Calculated properties

According to r²SCAN on HSE06 geometries, the Hf–Hf complex (Hf<sub>La</sub>–Hf<sub>La</sub>) in A-La<sub>2</sub>O<sub>3</sub> (charge +1, spin 1/2, about C1 symmetry, nucleus: La with 7 O at 2.38 to 2.73 Å, 3.99 Å from the atom with the most spin) (remark: this charge is never the stable one; the isotropic part lacks core polarization) has a ¹³⁹La Fermi contact hyperfine coupling of 21.4 MHz and an anisotropic ¹³⁹La hyperfine coupling constant b (A∥ = a + 2b) of -0.47 MHz.
At the PBEsol on HSE06 geometries level, the La–vacancy complex (La<sub>Hf</sub>–Va<sub>O</sub>) in HfZrO<sub>4</sub> (space group Pc, no. 7) (polar orthorhombic phase, Hf and Zr in alternate (001) planes, charge +2, spin 1/2, on the O site with 2 Hf and 1 Zr at a mean 2.11 Å, about C1 symmetry, nucleus: La with 8 O at 2.28 to 3.24 Å, part of the defect, 4.7 Å from the atom with the most spin) (remark: the defect's images may have set the spin's place; the isotropic part lacks core polarization) shows a ¹³⁹La Fermi contact hyperfine coupling of 25.4 MHz and an anisotropic ¹³⁹La hyperfine coupling constant b (A∥ = a + 2b) of 22.7 MHz.
According to PBEsol on HSE06 geometries, a La substitutional on Hf (La<sub>Hf</sub>) in ferroelectric orthorhombic HfO<sub>2</sub> (charge 0, spin 1/2, about C1 symmetry, nucleus: La with 8 O at 2.29 to 2.97 Å, part of the defect, 2.32 Å from the atom with the most spin) (remark: a lower, rearranged state exists; the electron may be partly the host's own; the isotropic part lacks core polarization) has a ¹³⁹La Fermi contact hyperfine coupling of 73.0 MHz and an anisotropic ¹³⁹La hyperfine coupling constant b (A∥ = a + 2b) of 55.2 MHz.
At the PBEsol on HSE06 geometries level, the Ca–La complex (Ca<sub>Al</sub>–La<sub>Al</sub>) in α-Al<sub>2</sub>O<sub>3</sub> (charge 0, spin 1/2, about C1 symmetry, nucleus: La with 10 O at 2.14 to 2.99 Å, part of the defect, 4.09 Å from the atom with the most spin) (remark: the isotropic part lacks core polarization) shows a ¹³⁹La Fermi contact hyperfine coupling of 3.30 MHz and an anisotropic ¹³⁹La hyperfine coupling constant b (A∥ = a + 2b) of 72.3 MHz.